Calculated properties

amorphous In-Ga-Zn-O (In:Ga:Zn = 1:4:1), Ga atom (bonded to 5 O at 1.87 to 1.99 Å), quenched sample no. 6, free of defects
functional: r²SCAN
remark: such values missed their lab check; a learned potential made the glass
⁷¹Ga QCC (C_Q): -7.5 MHz
quadrupolar asymmetry: 0.60

Al₂O₃ on InGaZnO₄ (both amorphous), O atom (bonded to 3 Al at 1.76 to 1.89 Å; 2.7 Å from the defect's centre; 2.4 Å into the amorphous Al2O3 from the interface) at an O vacancy (charge +2; 2.0 Å into the amorphous Al2O3 from the interface) in a stack
functional: PBEsol ΔSCF on HSE06 geometries
remark: atoms' shifts narrowly missed their lab check; one small model of the interface; includes a wider rearrangement of the stack
O 1s core-level shift with respect to the mean binding energy in the interior of a-Al₂O₃ without the defect: -0.08 eV
initial-state contribution to the O 1s core-level shift relative to the mean line position inside defect-free amorphous Al₂O₃: -0.01 eV
O 1s final-state shift, referenced to the mean peak position in the interior of the pristine amorphous Al₂O₃: -0.07 eV

gaseous CoFCl(tmeda), name: chlorofluoro(tetramethylethylenediamine)cobalt
functional: ωB97M-V//ωB97X-D3(BJ)
energy change of the cation on relaxation from the neutral geometry: -0.38 eV

reaction of [Mn(H₂O)₆]³⁺ with H₂PO₄⁻ in water to give [Mn(H₂PO₄)(H₂O)₅]²⁺ and H₂O, ligand, in any protonation state: phosphate
functional: PBE0-D3(BJ)/SMD//B3LYP-D4 with 12 explicit outer waters
remark: the same calculation in ωB97M-V/SMD missed its lab check; the method's mean absolute error on like measurements is 3.3 log units
common logarithm of the equilibrium binding constant at 25 °C: 2.8

rutile (O₂Ti), Re on the Ti site, total magnetic moment 1 μB for q = +2 and 2 μB for q = +1, metastable configuration at q = +1
functional: HSE06
remark: depends on the cell's size
E(+1/+2) - E_VBM: 2.23 eV
E_CBM - E(+1/+2): 1.19 eV

2×2 adatom structure of clean Ge(111), neutral S atom on Ge's site, A = 1.66 nm² per surface cell
functional: r2SCAN+rVV10
remark: includes a rearrangement of the surface
mean length of the S atom's bonds to the host (in the top atomic layer (a site that bears an adatom)): 2.43 Å
avg. S-host bond length (S in atomic layer 2): 2.44 Å

Zn on Hf's site near the interface of amorphous HfO2 on amorphous InGa3Zn2O8, 5.6 Å into the amorphous HfO2 from interface 2, at a site bonded to 7 O
functional: HSE06
remark: one site in one model; a metastable level; includes a wider rearrangement of the stack; involves a charge at which the stack's own anions bond to each other; not converged with the cell's size; this method missed its lab check; includes rebonding
mass-weighted distortion ΔQ (0/-1): 6.6 amu^½ Å

reaction NiCl₂* → NiCl* + Cl* on Ni-terminated δ-Ni₂Si(100) (axes b < a < c) precovered with 7.6 CH₃ per nm², in-plane cell area 1.05 nm²
functional: harmonic transition-state theory on RPBE//rev-vdW-DF2
remark: the saddle has no imaginary mode on a rigid slab; the layer rearranges into a higher form than its reference, and a lower one may exist; the search may have missed a lower arrangement of the layer
log10(reaction probability per collision from the gas) at 300 °C, site blocking by the layer ignored: -11.5

fourth transition state in the aqueous cleavage of the Si-N bond of Si(NH2)F2-N(SiH3)2 (a cluster model of silicon nitride) by HF with H3PO4, 3 further explicit waters, etchant at 1 mol/L, its parts already together, associative path; at this point: Si-N breaks
functional: ωB97M-V/SMD//B3LYP-D4
WBI of the Si–N bond to the leaving group: 0.03
IAO partial charge of the central Si: 2.00 e
IAO atomic charge on the departing N atom: -1.18 e

monoclinic HfO₂, C on the O site adjacent to Ta on the Hf site, S = 1/2 center of charge -2 and roughly C1 symmetry, on the O site coordinated by 4 Hf at 2.20 Å on average
functional: DD-PBE0 on HSE06 geometries
N↑ − N↓ summed over all C atoms: 0.01 electrons
N↑ − N↓ summed over all Hf atoms: 0.15 electrons
N↑ − N↓ summed over all O atoms: 0.24 electrons
N↑ − N↓ summed over all Ta atoms: 0.60 electrons

gas-phase dissociative ionization e⁻ + SbH(iPr)2 → SbH(iPr) + iPr⁺ + 2 e⁻
functional: PBE0-D3(BJ)//ωB97X-D3(BJ)
remark: not checked against measurements
thermodynamic threshold (T = 0 K): 9.46 eV

H-terminated Si(110) (one H per surface Si atom), etch step (*Si)(*SiH)SiI2 + HI(g) → (*Si)SiI3 + *SiH2 (HI breaking the Si-Si chain bond; once the site has reacted with 1 HI), simulation cell of 1.25 nm²
functional: r2SCAN+rVV10
remark: not checked against measurements; other bonds change too
energy of the product state with respect to the non-interacting reactants: -1.80 eV

amorphous In-Ga-Zn-O (In:Ga:Zn = 2:1:3), O atom (bonded to 2 In and 1 Zn; 2.86 Å from the defect) at interstitial H (charge -1; as H on metal; nearest metals Zn at 1.6 Å, Zn at 1.7 Å, Zn at 2.8 Å, Zn at 2.8 Å and Ga at 3.0 Å)
functional: r²SCAN
remark: such values missed their lab check; a learned potential made the glass; usually not the lowest form at this charge
¹⁷O quadrupolar coupling constant C_Q: 4.38 MHz
quadrupolar asymmetry: 0.52

Re/GaS monolayer with one upper-face S monovacancy (one Re atom, no substrate), at its adsorption site for approach from above, sheet supercell of 63 atoms
functional: r2SCAN+rVV10
HOMO energy relative to the vacuum level on the atom's side: -6.18 eV
LUMO energy referenced to vacuum at the atom-bearing face: -4.24 eV

zincite (OZn), Ag on the Zn site adjacent to Li on the Zn site, charge 0, spin 1, about Cs symmetry, nucleus: Zn with 4 O at 1.95 to 2.01 Å, 3.26 Å from the atom with the most spin
functional: DD-PBE0 on HSE06 geometries
remark: the isotropic part lacks core polarization
isotropic part of the zinc-67 hyperfine coupling: -5.19 MHz
⁶⁷Zn anisotropic hyperfine constant b (A∥ = a + 2b): 0.60 MHz

dissociation of adsorbed CHCF into adsorbed CCF and H on Ir(100)
functional: optB88-vdW//rev-vdW-DF2
remark: not checked against measurements
ΔE_rxn (species adsorbed separately): 0.52 eV